According to rigid-ion Morse (force field), BaSr$_2$Ti$_2$SnO$_9$ [P3m1] (+2% (11$\bar{2}$0) biaxial strain) has an energy relative to the unstrained cell of 10.11 meV/atom and a mean in-plane stress, positive in tension of 6.161 GPa.

According to MACE-MPA-0+D3(BJ) (machine-learned potential), ZrTiO$_4$ [C2/m] (+0.8% [010] uniaxial strain) has an energy relative to the unstrained cell of 0.500 meV/atom and a uniaxial stress, positive in tension of 1.478 GPa.

At the PBEsol level, SnSiGe2 [P3m1] (+1.5% biaxial strain in the (0001) plane, other dimensions held) shows an energy relative to the unstrained cell of 5.132 meV/atom and a mean in-plane stress, positive in tension of 2.280 GPa.

According to PBEsol, SiGe [Cm] (+3.6% (001) biaxial strain) (remark: doubtful) has an energy relative to the unstrained cell of 27.06 meV/atom.